Calculations on interstitial H next to interstitial H in BN [F-43m] (charge +1, spin 1/2, about C3v symmetry, nucleus: B with 2 H at 1.31 to 1.42 Å and 3 N at 1.50 to 1.51 Å, 1.31 Å from the atom with the most spin) with DD-PBE0 on HSE06 geometries (remark: this charge is never the stable one) yield an a_iso(¹¹B) of 39.8 MHz, an A_dip(¹¹B) (A∥ = A_iso + 2A_dip) of 26.1 MHz, a C_Q(¹¹B) of 1.86 MHz and a Voronoi atomic spin population ρ of 0.142 electrons.